crystal; system; method; remark; result
MoOCl4* on H-precovered Mo(321), 10.8 H nm⁻²; slab area 1.11 × 10⁻¹⁴ cm² per cell; rev-vdW-DF2; "this method missed its lab check on clean surfaces; it may split as it lands"; "adsorption energy ΔE_ads (exothermic negative) -5.19 eV; E_ads − E_ads(clean surface), positive if weaker 1.68 eV"
C2H4 on fluorinated α-Al2O3(0001) with 15.3 bridging F/nm²; undissociated, 0.73 molecules/nm²; HSE06-D3//r²SCAN+rVV10; not checked against measurements; adsorbate binding energy Eb (more negative = stronger binding) -0.21 eV
Al(CH3)2Cl on mono-F-terminated Si(100)-2×1 (one F per dimer atom); undissociated, 0.85 molecules/nm²; HSE06-D3//r²SCAN+rVV10; "not checked against measurements; counts from the monomer, though the vapour can be largely dimers; at best metastable, as a reacted form is lower in r2SCAN+rVV10"; adsorbate binding energy Eb (more negative = stronger binding) -0.92 eV
NH2 adsorbed on α-cristobalite SiO2(101) with 2.4 –OSi(CH3)3 and 2.4 –OH per nm²; undissociated, 0.61 molecules/nm²; HSE06-D3//r²SCAN+rVV10; "not checked against measurements; one of several forms of this termination; at best metastable, as a reacted form is lower in r2SCAN+rVV10"; adsorbate binding energy Eb (more negative = stronger binding) -0.60 eV
Al(iPr-amd)(CH3)2 on the Al/Ni-terminated NiAl(110) surface; iPr-amd: N,N'-diisopropylacetamidinate; optB88-vdW//rev-vdW-DF2; the same calculation in rev-vdW-DF2 missed its lab check; "adsorption energy ΔE_ads (exothermic negative) -1.03 eV; formation energy relative to Al(s), CH4(g), NH3(g) and H2(g) 5.33 eV"
TaF5 on Ru(0001) precovered with 0.25 ML O in hcp sites, (2×2) cell; undissociated, 0.99 molecules/nm²; r²SCAN+rVV10; "not checked against measurements; counts from the monomer, though the vapour can be largely dimers"; adsorbate binding energy Eb (more negative = stronger binding) -1.67 eV
SiH4 on clean monoclinic HfO2(001); undissociated, 0.95 molecules/nm²; r²SCAN+rVV10; "not checked against measurements; the surface is metastable, as it has a lower form; at best metastable, as a reacted form is lower in r2SCAN+rVV10; a bond of the surface opens"; adsorbate binding energy Eb (more negative = stronger binding) -1.62 eV
surface-bound CO on silicon-terminated TaSi2(10-12); -; optB88-vdW//rev-vdW-DF2; the same calculation in rev-vdW-DF2 missed its lab check; "adsorption energy ΔE_ads (exothermic negative) -1.38 eV; formation energy taking CH4(g), H2O(g) and H2(g) as reference states 1.25 eV"
BuOH adsorbed on hydroxylated monoclinic ZrO2(-111), with 4.5 bridging OH per nm²; undissociated, 0.75 molecules/nm²; ωB97M-V//r²SCAN+rVV10; "not checked against measurements; a bond of the surface opens"; adsorbate binding energy Eb (more negative = stronger binding) -1.50 eV
benzene adsorbed on bare Rh(111); undissociated, 1.01 molecules/nm²; vdW-DF2; the same calculation in r2SCAN+rVV10 missed its lab check; adsorbate binding energy Eb (more negative = stronger binding) -0.80 eV
AlCl3 adsorbed on the clean InP(110) surface; undissociated, 0.68 molecules/nm²; HSE06-D3//r²SCAN+rVV10; "the same calculation in r2SCAN+rVV10 missed its lab check; counts from the monomer, though the vapour can be largely dimers"; adsorbate binding energy Eb (more negative = stronger binding) -2.62 eV
Al(CH2CHCH2)(CH3)2 adsorbed on Al/Co-terminated CoAl(110); -; rev-vdW-DF2; "this method missed its lab check; a bond is so stretched that an adsorbate may be little more than its pieces; some starts fell apart, so it may be short-lived"; "adsorption energy ΔE_ads (exothermic negative) -2.70 eV; formation energy with Al(s), CH4(g) and H2(g) as reference states 1.90 eV"
benzene adsorbed on bare Ir(111); undissociated, 0.98 molecules/nm²; r²SCAN+rVV10; this method missed its lab check; adsorbate binding energy Eb (more negative = stronger binding) -2.41 eV
Al(dmap)(CH3)2 adsorbed on Al-terminated θ-CuAl2(001); dmap: 1-dimethylamino-2-propoxide; optB88-vdW//rev-vdW-DF2; the same calculation in rev-vdW-DF2 missed its lab check; "adsorption energy ΔE_ads (exothermic negative) -1.77 eV; formation energy E_f with respect to solid aluminum and gaseous CH4, H2O, NH3 and H2 2.13 eV"
O2 adsorbed on the clean RuAl(110) surface; undissociated, 1.00 molecules/nm²; rev-vdW-DF2; "the same calculation in r2SCAN+rVV10 missed its lab check; at best metastable, as a reacted form is lower in r2SCAN+rVV10"; adsorbate binding energy Eb (more negative = stronger binding) -2.28 eV
Mo(NMe2)4 adsorbed on bare monoclinic WO3(001); undissociated, 0.92 molecules/nm²; rev-vdW-DF2//r²SCAN+rVV10; "not checked against measurements; the gap nearly closes, so it's sensitive to the cell and method"; adsorbate binding energy Eb (more negative = stronger binding) -2.90 eV
BF3 adsorbed on the clean NiSi(010) surface, indexed in the Pnma setting with b shortest; undissociated, 0.89 molecules/nm²; rev-vdW-DF2; "not checked against measurements; the thin slab distorts; the surface is metastable, as it has a lower form; at best metastable, as a reacted form is lower in r2SCAN+rVV10"; adsorbate binding energy Eb (more negative = stronger binding) -0.19 eV
SiMe3(NEt2) adsorbed on bare Co(0001); undissociated, 0.68 molecules/nm²; vdW-DF2; "the same calculation in r2SCAN+rVV10 missed its lab check; at best metastable, as a reacted form is lower in r2SCAN+rVV10"; adsorbate binding energy Eb (more negative = stronger binding) -0.58 eV
tBuCOOH adsorbed on hydroxylated anatase TiO2(001), with 4.7 terminal OH per nm²; undissociated, 0.78 molecules/nm²; r²SCAN+rVV10; "not checked against measurements; the real surface's reconstruction is left out"; adsorbate binding energy Eb (more negative = stronger binding) -1.07 eV
atomic F adsorbed on hydroxylated rutile SnO2(110), with 4.7 terminal OH and 4.7 bridging OH per nm²; θ = 0.78 nm⁻²; r²SCAN+rVV10; "not checked against measurements; depends on the slab's thickness; at best metastable, as a reacted form is lower in r2SCAN+rVV10"; "adsorbate binding energy Eb (more negative = stronger binding) -1.27 eV; adsorption energy using one-half the total energy of free F2 as the zero -0.41 eV"
ZrCp(NMe2)3 adsorbed on hydroxylated wurtzite ZnO(10-10), with 3.0 terminal OH, 3.0 bridging OH and 3.0 H2O per nm²; undissociated, 0.75 molecules/nm²; r²SCAN+rVV10; "not checked against measurements; at best metastable, as a reacted form is lower in r2SCAN+rVV10"; adsorbate binding energy Eb (more negative = stronger binding) -1.13 eV
SiF4 on NH-terminated TiN(111), with 1 ML NH in the next-layer N sites; undissociated, 1.08 molecules/nm²; r²SCAN+rVV10; "not checked against measurements; an idealized termination"; adsorbate binding energy Eb (more negative = stronger binding) -0.26 eV
SiCl3CH3(ads) on Si-terminated WSi2(112), tetragonal phase; -; RPBE//rev-vdW-DF2; the same calculation in rev-vdW-DF2 missed its lab check; "adsorption energy ΔE_ads (exothermic negative) 0.22 eV; formation energy with CH4(g), SiH4(g), HCl(g) and H2(g) as reference species -1.74 eV"
atomic O adsorbed on Ge(100)-(2×1), with one OH and one H on each dimer, and every OH on the same side of the row; coverage 0.78 per nm²; r²SCAN+rVV10; "not checked against measurements; a bond of the surface opens"; "adsorbate binding energy Eb (more negative = stronger binding) -5.56 eV; adsorption energy using one-half the total energy of free O2 as the zero -2.72 eV"
H2O on hydroxylated β-phase Ga2O3(010), 5.8 terminal and 5.8 bridging OH per nm²; undissociated, 0.73 molecules/nm²; r²SCAN+rVV10; not checked against measurements; adsorbate binding energy Eb (more negative = stronger binding) -0.98 eV
SiCl3OC(CH3)(CHC(CH3)(O))/IrSi(011) (Si-terminated, cell axes b < a < c); -; rev-vdW-DF2; "this method missed its lab check; a lower, chelated state may have been missed"; "adsorption energy ΔE_ads (exothermic negative) -2.17 eV; formation energy w.r.t. CH4(g), H2O(g), SiH4(g), HCl(g) and H2(g) 0.34 eV"
Al(acac)Cl2* on Al/Rh-terminated RhAl(110); acac: acetylacetonate; r²SCAN+rVV10//rev-vdW-DF2; the same calculation in rev-vdW-DF2 missed its lab check; "adsorption energy ΔE_ads (exothermic negative) -1.96 eV; formation energy E_f with respect to solid aluminum and gaseous CH4, H2O, HCl and H2 -0.40 eV"
CpH adsorbed on Si-terminated TiSi(210) (axes b < c < a); -; RPBE//rev-vdW-DF2; the same calculation in rev-vdW-DF2 missed its lab check; "adsorption energy ΔE_ads (exothermic negative) 0.28 eV; ΔE_form (ref. CH4(g) and H2(g)) 6.78 eV"
chd adsorbed on Si-terminated C54-TiSi2(111); chd: 1,3-cyclohexadiene; r²SCAN+rVV10//rev-vdW-DF2; the same calculation in rev-vdW-DF2 missed its lab check; "adsorption energy ΔE_ads (exothermic negative) -0.91 eV; ΔE_form (ref. CH4(g) and H2(g)) 6.48 eV"
aniline adsorbed on fluorinated bixbyite In2O3(111), with 3.4 bridging F per nm²; undissociated, 0.56 molecules/nm²; ωB97M-V//r²SCAN+rVV10; not checked against measurements; adsorbate binding energy Eb (more negative = stronger binding) -2.10 eV
Si2H6 adsorbed on a free monolayer of MoS2, with one top S in 16 missing; coverage 0.72 per nm², intact; r²SCAN+rVV10; "not checked against measurements; at best metastable, as a reacted form is lower in r2SCAN+rVV10"; adsorbate binding energy Eb (more negative = stronger binding) -0.34 eV
SiMe3(OEt) adsorbed on bare RuO2(110); coverage 0.85 per nm², intact; rev-vdW-DF2; the same calculation in r2SCAN+rVV10 missed its lab check; adsorbate binding energy Eb (more negative = stronger binding) -1.76 eV